Computed values

Mg₃ZnO₄ in #123, O interstitial (Oᵢ) by r2SCAN with HSE06 band edges (remark: further charges may be stable) -> emission width at 300 K (hole capture at charge -2) 0.74 eV
Ag in #225, (110) slab, terminated by half a layer of Ag, with Ag beneath by DFT-r2SCAN -> outer atoms move out from slab middle (Ag) -0.17 Å